First-principles data

VReS3Te (P3m1) | PBEsol+SOC | density of states N(E) averaged over approximately E_F ± 0.2 eV: 0.759 states/eV per atom